{"formula": "interstitial N at the Σ3 (112)[1-10] symmetric tilt grain boundary in CsCl-type IrAl", "case": "one solute atom per 0.88 nm²", "xc": "GGA-PBEsol", "remark": "not checked against measurements", "minimum segregation energy over all sites, referenced to an interstitial site in bulk IrAl (negative = attractive) [eV]": -1.96}
{"formula": "interstitial carbon at the coincidence boundary between IrAl(110) and the Ta-terminated (0001) surface of WC-type TaN", "case": "1 solute per 1.14 nm², 9:16 surface unit cell match, twist angle 5.9°, TaN strain -0.4% and -4.2%", "xc": "r²SCAN", "remark": "not checked against measurements; an idealized interface, with no sites tried inside the TaN", "minimum segregation energy over all sites, referenced to an interstitial site in bulk IrAl (negative = attractive) [eV]": -4.38}